Within mBEEF, tetragonal Ba<sub>2</sub>Au<sub>4</sub>Zn<sub>3</sub>Ga in P-4m2, no. 115 is found to have a mean density of states in a window of roughly ±0.4 eV centred on E<sub>F</sub> of 0.436 states/eV per atom.
the tetragonal SrPdZnGa<sub>2</sub>(100) surface in I-4m2, no. 119 (t<sub>film</sub> = 6.6 Å) was studied in r2SCAN, where its mean density of states in a window of roughly ±0.2 eV centred on E<sub>F</sub> equals 0.315 states/eV per atom.
The (010) surface of Y2CrMnO6 in P21/c (5.6 Å film) was studied in HSE06 (remark: not the ground state), where its ionization potential equals 5.7 eV.
the tetragonal RhIn<sub>2</sub>(101) surface in I4/mcm, no. 140 (t<sub>film</sub> = 10.7 Å) was studied in r2SCAN, where its theoretical energy gap equals 0.0 eV.
monoclinic Cs<sub>3</sub>K<sub>2</sub>CuSb<sub>2</sub> in C2/m, no. 12 was studied in HSE06, where its theoretical energy gap equals 1.6 eV.
Within vdW-DF, rhombohedral Mn<sub>3</sub>Fe<sub>5</sub> in R-3m, no. 166 (remark: not the ground state; doubtful) is found to have a mean density of states in a window of roughly ±0.4 eV centred on E<sub>F</sub> of 1.590 states/eV per atom.
Cs2Li3At5 in C2/m was studied in HSE06, where its minimum interatomic distance equals 2.801 Å.
A neutral Al vacancy (4-fold site) in NbNi2Al3 in P4/mmm (24-atom cell) was studied in PBEsol, where its mean density of states in a window of roughly ±0.4 eV centred on E<sub>F</sub> equals 0.510 states/eV per atom.
A N<sub>O</sub> center in monoclinic Nb<sub>2</sub>O<sub>2</sub>F<sub>3</sub> in C2/c, no. 15 (1 out of 8) was studied in HSE06 (remark: doubtful: a missing or small moment may come from starting with too little spin, or none), where its mean density of states in a window of roughly ±0.4 eV centred on E<sub>F</sub> equals 0.183 states/eV per atom.
orthorhombic MgCdZnSe<sub>3</sub> in Imm2, no. 44 was studied in PBEsol, where its polycrystalline shear wave velocity equals 1.953 km s⁻¹ and its Debye temperature Θ<sub>D</sub> from the average sound velocity equals 222.2 K.
Within HSE06, the tetragonal CdSn<sub>4</sub>Te<sub>5</sub>(100) surface in I4/mmm, no. 139 (t<sub>film</sub> = 8.8 Å) is found to have an ionization potential of 4.8 eV.
the trigonal Ir<sub>2</sub>Co<sub>3</sub>Ag(11-20) surface in P3m1, no. 156 (t<sub>film</sub> = 5.3 Å) was studied in PBEsol, where its magnetization M equals 1.0 μB per atom.
An Au<sub>Hg</sub> center (site 1 of 2) in monoclinic MgCd<sub>3</sub>Hg<sub>2</sub>S<sub>6</sub> in Cm, no. 8 (1 out of 6) was studied in PBEsol (remark: doubtful: the moment doesn't fit the electron count, so bands are partly filled on this k-mesh), where its total magnetic moment per cell equals 0.793 μ_B and its max. atomic spin moment m<sub>s</sub> equals 0.169 μ_B.
The (001) surface of Mg2C3 in Pnnm (3.7 Å film) was studied in r2SCAN, where its EA equals 2.1 eV.
the tetragonal SrPd<sub>2</sub>GaSi(100) surface in P4/nmm, no. 129 (t<sub>film</sub> = 8.6 Å) was studied in r2SCAN, where its average nearest-neighbor distance equals 2.591 Å, its film thickness (nucleus to nucleus) equals 6.687 Å and its minimum interatomic distance equals 2.361 Å.
Hf4NiSi in P4/mcc was studied in HSE06, where its theoretical energy gap equals 0.0 eV.